Calculated properties

- free pair of neutral sodium and calcium atoms, lowest state found, referenced to the free atoms: scalar-relativistic Hartree-Fock (remark: not checked against measurements) interaction energy ΔE_int at 0.9 Å 90.73 eV, interaction energy ΔE_int at 1 Å 65.37 eV, interaction energy ΔE_int at 1.1 Å 46.62 eV, interaction energy ΔE_int at 1.2 Å 32.90 eV, interaction energy ΔE_int at 1.3 Å 23.25 eV, interaction energy ΔE_int at 1.4 Å 16.65 eV
- reaction SiI* → I* + Si* on Si-terminated MnP-type RhSi(011) (axes b < a < c): rev-vdW-DF2 (remark: not checked against measurements) ΔE_rxn (species adsorbed separately) -0.35 eV
- yttrium-doped wurtzite Al0.67Sc0.33N (12.5% of cation sites), stress-free, single Al26Sc16Y6N48 special quasirandom structure, collective polarization reversal through the hexagonal-BN-like intermediate: DFT-LDA (remark: the same calculation in r2SCAN+rVV10 missed its lab check; real films switch at far lower fields) intrinsic coercive field from the maximum slope of the switching path, forward 8.4 MV/cm, intrinsic coercive field for backward switching, from the steepest slope of the energy path 7.7 MV/cm
- gas-phase reaction Si(OCH3)3(CH2CH2CH3) + Si(CH3)(OSiH3)3 → Si(CH3)(OCH3)2(CH2CH2CH3) + Si(OCH3)(OSiH3)3, second reactant: a molecular model of a methyl; surface modeled: a low-k organosilicate: r2SCAN-D4//ωB97X-D3(BJ) (remark: not checked against measurements) reaction enthalpy ΔH_r (298 K) 4.5 kJ mol⁻¹
- the reaction CH3CH* → CH3* + CH* on Al-terminated θ-CuAl2(001): r2SCAN+rVV10//rev-vdW-DF2 (remark: the same calculation in rev-vdW-DF2 missed its lab check) transition-state energy relative to the adsorbed reactant 1.71 eV
- amorphous InGaZnO4 (cooled at 270 K/ps), In atom (neighbours O at 2.17, 2.17, 2.17, 2.26, 2.28 and 2.32 Å; nearest metal Zn at 3.19 Å), defect-free, quenched sample 8: r2SCAN ΔSCF (remark: not checked against measurements; a learned potential made the glass) core-electron binding energy shift ΔCEBE of In 3d from the In mean in the defect-free film -0.02 eV
- bare Ru(0001), inhibitor layer of methanethiol (bound by MeSH → CH3S* + ½ H2), 1.57 nm² cell: rev-vdW-DF2//r2SCAN+rVV10 (remark: r2SCAN+rVV10 missed its lab check on layers' densities and losses) coverage-dependent reaction energy per added molecule (0 to 0.6 molecules per nm²) -2.38 eV, coverage-dependent reaction energy per added molecule (0.6 to 1.3 molecules per nm²) -2.28 eV, coverage-dependent reaction energy per added molecule (1.3 to 2.5 molecules per nm²) -2.17 eV, coverage-dependent reaction energy per added molecule (2.5 to 3.2 molecules per nm²) -2.04 eV, coverage-dependent reaction energy per added molecule (3.2 to 4.4 molecules per nm²) -1.98 eV, coverage-dependent reaction energy per added molecule (4.4 to 5.1 molecules per nm²) -1.58 eV
- (110)-stacked superlattice of MgO and BeO, both in the sodium chloride structure, layers 5 and 1 cation planes thick, respectively, unstressed cell, space group Pm: r2SCAN+rVV10 (remark: not checked against measurements) average bond length d_av of Mg 2.088 Å, d_min of Mg bonds 2.023 Å, ECN of Mg 5.9, greatest distance of any Mg atom from its ideal site 0.13 Å, average bond length d_av of Be 1.584 Å, d_min of Be bonds 1.575 Å
- surface reaction C4(star, ad) → CCC(ad) + C(ad) on the Al-terminated Al3Ta(110) slab, star-C4: three bare carbon atoms around a fourth: r2SCAN+rVV10//rev-vdW-DF2 (remark: the same calculation in rev-vdW-DF2 missed its lab check) transition-state energy relative to the adsorbed reactant 1.17 eV
- aqueous cleavage of the Si-O bond of Si(OH)2-O in the ring Si(OH)2O(SiH2O)4 (a cluster model of SiO2) by water (helped by H3PO4), 3 added explicit waters, c(etchant) = 1 mol/L, along the associative path: LC-ωPBE-D3(BJ)/SMD//B3LYP-D4 (remark: this method missed its lab check; in ωB97M-V/SMD it lies below a neighboring minimum, so is no barrier from that side) ΔG of TS2 vs. separated reactants (H transfer, 25 °C) 79.0 kJ mol⁻¹
- reaction Mo(N(CH3)2)4(NH)* → Mo(N(CH3)2)3(NH)* + N(CH3)2* on Mo/N-terminated β-Mo2N(001): harmonic transition-state theory on r2SCAN+rVV10//rev-vdW-DF2 (remark: the same calculation in rev-vdW-DF2 missed its lab check on barriers) 200 °C forward rate constant, log10(k/s⁻¹) 9.3, 300 °C forward rate constant, log10(k/s⁻¹) 9.9, 400 °C forward rate constant, log10(k/s⁻¹) 10.4, log10 of the reverse rate constant in s⁻¹ at 300 °C, per site at unit coverages 0.3
- gaseous Se(SiMe3)Cl, name: chloro(trimethylsilyl)selenium: PBE0-D3(BJ)//ωB97X-D3(BJ) (remark: not checked against measurements) vertical IP 8.51 eV, adiabatic ionization energy 8.24 eV, EA (vertical) 0.41 eV, adiabatic electron affinity (AEA) 1.77 eV, anion VDE 3.22 eV
- bare β-Si3N4(0001), etch step NF3(g) → 3 F (each on 1 Si) + N (on 1 N), with the surface's Si-N parted (NF3 breaking its N-F bond), 1.50 nm² cell: r2SCAN+rVV10 (remark: not checked against measurements; the surface is metastable, as it has a lower form) pre-reaction adsorption energy (negative = favorable) -0.66 eV, reaction energy from separated reactants to product -13.25 eV
- alpha-quartz SiO2, Si_i center, total spin moment of 0 μB in the +2 charge state and 1 μB in the +1 charge state, with a metastable structure in the +1 charge state: DD-r2SCAN mass-weighted displacement ΔQ between charge states +2 and +1 9.01 amu^½ Å, largest atomic displacement between the +2 and +1 charge states 0.89 Å
- free-standing α-PbO2-type (Pbcn) TiO2(110) slab with 2 cation layers, indexed with a = 4.5 Å, b = 5.5 Å, c = 4.9 Å, no adsorbates: PBEsol on r2SCAN+rVV10 geometries (remark: not checked against measurements; these methods wrongly put other TiO2 phases below rutile) formation energy from the bulk rutile polymorph (P42/mnm) 448.9 meV per cation, relative energy of the corresponding bulk phase (bulk rutile, P42/mnm, taken as zero) -23.0 meV per cation
- Ta in Im-3m, Mg migration by the vacancy mechanism, path: the lowest for long-range travel, on Ta's site, paired with a vacancy of Ta: DFT (PBEsol) migration energy barrier 0.78 eV